First-principles data

1. Ca4Ir2InGaN2 in I4/mmm: DFT (r2SCAN) (remark: doubtful: the cell and its end members may not have kept one structure) mixing energy relative to Ca₂IrInN and Ca₂IrGaN in the P4/mmm structure 2.364 meV atom⁻¹